formula, space group, theory, remark, E_form [eV atom⁻¹]
NiCu9, Cm, GAM, doubtful: it includes the strain energy of another functional's geometry, 0.05
CdMgSeTe, Pmn21, r2SCAN, -, -0.97